First-principles data

compound; space group; measured; method; shear modulus [GPa]; Young's modulus [GPa]
GaN; P63/mmc, No. 194; "GaN (P63mc): Young's modulus = 308 GPa (single crystal); GaN (hexagonal, P63mc): shear modulus = 121 GPa (Voigt average of measured single-crystal stiffnesses)"; DFT (r2SCAN); 93; 234
Cu21W11Se2S42; C2, No. 5; -; DFT (r2SCAN); 15; 36
GaTa3Se6; P6322, No. 182; -; DFT (r2SCAN); 28; 67
CsSc3Th2Se6; R-3m; -; DFT (r2SCAN); 37; 95
YFe11Al; P4/nmm; -; DFT (r2SCAN); 51; 135
Y3Pd20Ge6; Fm-3m, No. 225; -; DFT (r2SCAN); 37; 102
Cu6Ge5O14(SO4); P1, No. 1; -; r2SCAN+U; 16; 43
In4Sb2S9; P-3c1, No. 165; -; DFT (r2SCAN); 25; 67
AgIn3Se5; Cm, No. 8; -; r2SCAN+rVV10; 13; 36
PdPt5; C2/m, No. 12; -; DFT (r2SCAN); 59; 163
La3GaSe6; Cmc21, No. 36; -; r2SCAN+rVV10; 21; 56
K4Ag2Se; I-42d, No. 122; -; r2SCAN+rVV10; 8; 20